{"formula": "LaPd6Si6", "sg": "Ibam", "xc": "DFT (r2SCAN)", "volume [Å³ per atom]": 16}